compound, space group, system, method, calculated bandgap energy [eV]
GaZnAg6, "P-6m2, no. 187", -, r²SCAN+D3(BJ), 0.00
Pb3SnAl2Fe6, "Imm2, no. 44", at 9 GPa, HSEsol, 0.00
Bi3PtNi, "P2_1/m, no. 11", -, HSE06, 0.00
C5H6O2, "P2_1/c, no. 14", at 1.5 GPa, B1WC, 3.91
Ag3AuSr4, "Pmm2, no. 25", -, vdW-DF2, 0.00
CBr2Se4, "Pna2_1, no. 33", at 0.5 GPa, DD-RSH-CAM, 2.46
Cd3Be3Se2Te4, Cm, -, HSE06, 2.17
Sr5O4Se, "C2/m, no. 12", -, HSE06, 2.95